DFT results

When Ti at the La position (TiLa) in hexagonal lanthanum oxide (space group P-3m1) (charge 0, spin 1/2, about Cs symmetry, nucleus: La with 7 O at 2.34 to 2.73 Å, 3.42 Å from the atom with the most spin, mean of 2 alike) is calculated with HSE06 hybrid DFT (remark: hardly checked against measurements for such a metal; the isotropic part lacks core polarization), the principal ¹³⁹La hyperfine value (smallest in size) is 1.87 MHz, the principal ¹³⁹La hyperfine value (middle in size) is 2.15 MHz and the principal ¹³⁹La hyperfine value (largest in size) is 2.36 MHz.